First-principles data

1. Be1 Nb1 Si1 in Pnma, #62: r2SCAN absolute value of eQV_zz/h at the beryllium nucleus 0.393 MHz, Be NQR frequency ν_NQR (highest line) 0.196 MHz, zz component of the Si electric-field-gradient tensor in its principal axis system 2.52 ×10²¹ V/m², asymmetry parameter of the electric field gradient at Si 0.17
2. F3 Ge1 K1 in P21/m, #11: r2SCAN+rVV10 absolute value of eQV_zz/h at the germanium nucleus 93.5 MHz, Ge NQR frequency ν_NQR (highest line) 15.6 MHz
3. Cr1 La1 Mg2 N4 in Pmn21, #31: r2SCAN absolute value of eQV_zz/h at the magnesium nucleus 3.98 MHz, Mg NQR frequency ν_NQR (highest line) 1.10 MHz, zz component of the Cr electric-field-gradient tensor in its principal axis system 6.47 ×10²¹ V/m², asymmetry parameter of the electric field gradient at Cr 0.22, absolute value of eQV_zz/h at the chromium nucleus 23.5 MHz, Cr NQR frequency ν_NQR (highest line) 11.8 MHz
4. Ag1 Ba1 Mg1 Sn2 in I-4m2, #119: r2SCAN absolute value of eQV_zz/h at the magnesium nucleus 3.73 MHz, Mg NQR frequency ν_NQR (highest line) 1.12 MHz, zz component of the Ag electric-field-gradient tensor in its principal axis system -2.53 ×10²¹ V/m², asymmetry parameter of the electric field gradient at Ag 0.00, zz component of the Sn electric-field-gradient tensor in its principal axis system -11.2 ×10²¹ V/m², asymmetry parameter of the electric field gradient at Sn 0.90
5. InTaF6 in R-3m: r2SCAN absolute value of eQV_zz/h at the tantalum nucleus 341 MHz, Ta NQR frequency ν_NQR (highest line) 73.1 MHz, zz component of the F electric-field-gradient tensor in its principal axis system 4.04 ×10²¹ V/m², asymmetry parameter of the electric field gradient at F 0.39
6. Pd2Cu2Au5 in P-1: r2SCAN absolute value of eQV_zz/h at the copper nucleus 8.02 MHz, Cu NQR frequency ν_NQR (highest line) 4.02 MHz
7. In1 S1 Zr3 in C2/m, #12: r2SCAN absolute value of eQV_zz/h at the sulfur nucleus 2.04 MHz, S NQR frequency ν_NQR (highest line) 1.12 MHz
8. Al1 Pd1 Pt2 in Fmmm, #69: r2SCAN absolute value of eQV_zz/h at the aluminum nucleus 4.63 MHz, Al NQR frequency ν_NQR (highest line) 1.35 MHz